DFT results

crystal, symmetry, experiment, functional, result
NbNi6Al, P63/mmc, -, r2SCAN, crystal density 8.51 g/cm^3; signed distance to the hull of all other phases (positive above) 61 meV atom⁻¹; cohesive energy of the solid 5.05 eV/atom; total density of states (TDOS) at EF 0.16 per eV per atom
TaPd10Cu4, "I4/m, #87", -, r2SCAN, crystal density 11.69 g/cm^3; signed distance to the hull of all other phases (positive above) 9 meV atom⁻¹; cohesive energy of the solid 4.54 eV/atom; total density of states (TDOS) at EF 0.36 per eV per atom
VWHg, "Pbcm, #57", -, r2SCAN, crystal density 14.04 g/cm^3; signed distance to the hull of all other phases (positive above) 304 meV atom⁻¹; cohesive energy of the solid 4.12 eV/atom; total density of states (TDOS) at EF 0.49 per eV per atom
zinc-blende magnesium telluride, -, "MgTe (phase not stated): cohesive energy = 132 kcal/mol (four-coordinate structure); MgTe (wurtzite, P63mc): density = 3.85 g/cm³", r2SCAN+rVV10, crystal density 3.78 g/cm^3; cohesive energy of the solid 3.19 eV/atom
BaSc4Te6, "P2/m, #10", -, r2SCAN, crystal density 5.11 g/cm^3; cohesive energy of the solid 4.39 eV/atom; total density of states (TDOS) at EF 0.399 per eV per atom
YNi4Sb2, "I4/mcm, #140", -, r2SCAN, crystal density 8.44 g/cm^3; signed distance to the hull of all other phases (positive above) 69 meV atom⁻¹; cohesive energy of the solid 4.40 eV/atom; total density of states (TDOS) at EF 0.53 per eV per atom
TaMn2Al5, "I4/mmm, #139", -, r2SCAN, crystal density 6.09 g/cm^3; cohesive energy of the solid 4.36 eV/atom; total density of states (TDOS) at EF 0.51 per eV per atom
Ge(SeO4)2, "P-3, #147", -, r2SCAN+rVV10, crystal density 4.33 g/cm^3; signed distance to the hull of all other phases (positive above) 96 meV atom⁻¹; cohesive energy of the solid 3.81 eV/atom
ordered Zr0.75Ti0.25C, "C2/m, #12", -, r2SCAN, crystal density 6.20 g/cm^3; signed distance to the hull of all other phases (positive above) 55 meV atom⁻¹; cohesive energy of the solid 7.47 eV/atom; total density of states (TDOS) at EF 0.13 per eV per atom
Lu27In7ZrN35, R3, -, r2SCAN, crystal density 11.03 g/cm^3; signed distance to the hull of all other phases (positive above) 51 meV atom⁻¹; cohesive energy of the solid 6.01 eV/atom; total density of states (TDOS) at EF 0.07 per eV per atom
platinum digermanide, "Pnnm, #58", -, r2SCAN, crystal density 10.64 g/cm^3; signed distance to the hull of all other phases (positive above) 16 meV atom⁻¹; cohesive energy of the solid 4.80 eV/atom; total density of states (TDOS) at EF 0.34 per eV per atom
Y2Cu2In, "P4/mbm, #127", -, r2SCAN, crystal density 6.61 g/cm^3; cohesive energy of the solid 4.12 eV/atom; total density of states (TDOS) at EF 0.799 per eV per atom